First-principles data

monoclinic HfO₂(001) sandwiched between Ti₃AlC(001) electrodes, model's only Hf atom bonded to four O, one Al and one Ti in the monoclinic HfO2(001) in a stack by PBEsol on r²SCAN geometries (remark: atoms' shifts narrowly missed their lab check; one small model of the interface; the stack's own moments are left out; the shift's zero is unsure by a few tenths of an eV; the frozen core made Hf's shifts 21% too large in test molecules) → initial-state Hf 4f binding-energy shift (relative to the mean line 3 to 5.5 Å from the metal in the monoclinic HfO2(001)) -0.10 eV
monoclinic HfO2(001) between TaN(001) electrodes, model's only Hf atom bonded to four O and one Ta in the monoclinic HfO2(001) in a stack by PBEsol on r²SCAN geometries (remark: atoms' shifts narrowly missed their lab check; one small model of the interface; the stack has a lower, rebuilt form; the shift's zero is unsure by a few tenths of an eV; the frozen core made Hf's shifts 21% too large in test molecules) → initial-state Hf 4f binding-energy shift (relative to the mean line 3 to 5.5 Å from the metal in the monoclinic HfO2(001)) 0.38 eV
a-HfO₂ with W(110) top and bottom electrodes, model's only Hf atom bonded to five O in the amorphous HfO2 in a stack by PBEsol on r²SCAN geometries (remark: atoms' shifts narrowly missed their lab check; one small model of the interface; the stack has a lower, rebuilt form; the shift's zero is unsure by a few tenths of an eV; the frozen core made Hf's shifts 21% too large in test molecules) → initial-state Hf 4f binding-energy shift (relative to the mean line 3 to 5.5 Å from the metal in the amorphous HfO2) -0.23 eV
orthorhombic Hf₀.₅Zr₀.₅O₂ sandwiched between two TiN(111) electrodes with 5.6 extra O/nm², model's only Hf atom bonded to eight O in the orthorhombic Hf0.5Zr0.5O2 in a stack by PBEsol on r²SCAN geometries (remark: atoms' shifts narrowly missed their lab check; one small model of the interface; the oxide has a head-to-head domain wall; the shift's zero is unsure by a few tenths of an eV; the frozen core made Hf's shifts 21% too large in test molecules) → initial-state Hf 4f binding-energy shift (relative to the mean line 3 to 5.5 Å from the metal in the orthorhombic Hf0.5Zr0.5O2) 0.25 eV
non-crystalline HfO₂ on top of a single MoS₂ monolayer, model's only Hf atom bonded to eight O in the amorphous HfO2 in a stack by PBEsol on HSE06+D3(BJ) geometries (remark: atoms' shifts narrowly missed their lab check; one small model of the interface; the frozen core made Hf's shifts 21% too large in test molecules) → initial-state Hf 4f binding-energy shift (relative to the mean line inside the amorphous HfO2) 0.07 eV
a-HfO₂/a-InGaZn₄O₇ stack, model's only Hf atom bonded to five O in the amorphous HfO2 in a stack by PBEsol on HSE06 geometries (remark: atoms' shifts narrowly missed their lab check; one small model of the interface; the frozen core made Hf's shifts 21% too large in test molecules) → initial-state Hf 4f binding-energy shift (relative to the mean line inside the amorphous HfO2) -0.33 eV
monoclinic HfO₂(001) sandwiched between TaC(001) electrodes, model's only Hf atom bonded to four O and one C in the monoclinic HfO2(001) in a stack by PBEsol on r²SCAN geometries (remark: atoms' shifts narrowly missed their lab check; one small model of the interface; the shift's zero is unsure by a few tenths of an eV; the frozen core made Hf's shifts 21% too large in test molecules) → initial-state Hf 4f binding-energy shift (relative to the mean line 3 to 5.5 Å from the metal in the monoclinic HfO2(001)) 0.06 eV